First-principles data

Formula, Symmetry, Case, Theory, Electron effective mass [m_0], observed
Ca3MgCdO5, Cm, -, "HSE06 with spin-orbit coupling where it matters, over all directions", 0.40, -
Al₂CuNaS₄, "Pc, no. 7", -, "r²SCAN, without spin-orbit coupling, over all directions", 0.29, -
Cs₃KTe₂O₆, "P1̄, no. 2", -, r²SCAN+rVV10, 3.23, -
Al₄Ca₃O₉, "Cmm2, no. 35", -, DFT-r2SCAN, 0.45, -
Cd3(BO3)2, Pnnm, carriers: electrons, "HSE06 with spin-orbit coupling where it matters, over all directions", 0.39, -
LiGaS2, P3m1, -, "r²SCAN, without spin-orbit coupling, over all directions", 0.23, -
SbO₅As, "C2/c, no. 15", -, r²SCAN+rVV10, 0.44, -
Ca3Pb4Se7, R3, -, "r²SCAN+rVV10, without spin-orbit coupling, over all directions", 0.38, -
Cu₇K₄₀AsO₁₆Se₈, "Fmm2, no. 42", carriers: electrons, "HSE06 with spin-orbit coupling where it matters, over all directions", 0.76, -
Ca₂SrO₃, "P3̄m1, no. 164", -, "HSE06 with spin-orbit coupling where it matters, over all directions", 0.55, -
TlGa₂B₃O₉, "P3̄c1, no. 165", -, r²SCAN+rVV10, 0.69, -
aluminum tantalate (AlTaO₄), "I4₁md, no. 109", -, r²SCAN+rVV10, 1.35, -
strontium orthogermanate (Sr₂GeO₄), "I4/mmm, no. 139", carriers: electrons, "HSE06 with spin-orbit coupling where it matters, over all directions", 0.41, -
Na2GeSe3, Cmc21, -, "r²SCAN+rVV10, without spin-orbit coupling, over all directions", 0.75, -
Sn₃Lu₄O₁₂, "P1̄, no. 2", carriers: electrons, "HSE06 with spin-orbit coupling where it matters, over all directions", 0.39, -
HfZnN₂, "P3m1, no. 156", -, "r²SCAN, without spin-orbit coupling, over all directions", 1.01, -
BeSi₄O₉, "Aem2, no. 39", -, "HSE06 with spin-orbit coupling where it matters, over all directions", 0.52, -
MgZn2Be3S6, Pna21, -, "r²SCAN, without spin-orbit coupling, over all directions", 0.69, -
BeZnS₂, "Pmc2₁, no. 26", -, "r²SCAN, without spin-orbit coupling, over all directions", 0.43, -
Al₆Be₈Mg₃GeSiN₁₆, "P3m1, no. 156", -, "HSE06 with spin-orbit coupling where it matters, over all directions", 0.62, -
silicon carbide (SiC), "Pnnm, no. 58", -, DFT-r2SCAN, 0.37, SiC (phase not stated): electron mass = 0.6 m_e (mean value)
PbAs₂O₆, "C2/c, no. 15", -, "HSE06 with spin-orbit coupling where it matters, over all directions", 0.68, -
rocksalt calcium oxide, -, -, "HSE06 with spin-orbit coupling where it matters, over all directions", 0.55, "CaO (phase not stated): electron mass = 0.5 m_e (700 K, Hall mobility)"
ZnBe4Se4S, P21, -, "r²SCAN+rVV10, without spin-orbit coupling, over all directions", 0.51, -